First-principles data

wurtzite-derived Zn<sub>3</sub>MoN<sub>4</sub>
functional: G0W0@r2SCAN, before the exciton
calculated G₀W₀ quasiparticle gap (excitonic effects neglected): 3.33 eV

rutile germanium dioxide [P4<sub>2</sub>/mnm, No. 136]
functional: G0W0@r2SCAN, before the exciton
calculated G₀W₀ quasiparticle gap (excitonic effects neglected): 4.30 eV